Computed values

1. compacted amorphous SiO2, one Cl2 molecule, at the transition state in the bottleneck of one simulation cell, within a ring of 9 Si and 9 O, centered 1.96 Å from the nearest atom of the unperturbed glass, shortest contact Cl···O 2.59 Å: r2SCAN+rVV10 (remark: the glass is a bond-switching model; for the intact gas, which may also react with the glass) harmonic wavenumber of the guest with the glass held still (highest mode) 560 cm-1, harmonic wavenumber of the guest with the glass held still (2nd highest mode) 270 cm-1, harmonic wavenumber of the guest with the glass held still (3rd highest mode) 230 cm-1, harmonic wavenumber of the guest with the glass held still (4th highest mode) 170 cm-1, harmonic wavenumber of the guest with the glass held still (5th highest mode) 150 cm-1